DFT results

We ran HSE on Y2Fe2In (Cmmm) (+1.6% biaxial strain in the (010) plane, other dimensions held) and found that its electronic density of states near the Fermi level (within about 0.2 eV) is 0.527 states/eV per atom, its energy relative to the unstrained structure is 6.727 meV per atom and its average in-plane normal stress (+ tensile, − compressive) is 3.113 GPa.

When ThCuPO (P4/nmm) is calculated with WC, the electronic density of states near the Fermi level (within about 0.2 eV) is 0.058 states/eV per atom.

We ran GGA-PBEsol on La2Rh4Si4ON (P4/mmm) and found that its electronic density of states near the Fermi level (within about 0.4 eV) is 0.393 states/eV per atom.

We ran HSE06+D3(BJ) on C10H8I2N2Pt (C2/c) (under 2 GPa pressure) (remark: doubtful) and found that its directionally averaged hole effective mass (harmonic mean) is 1.969 m₀.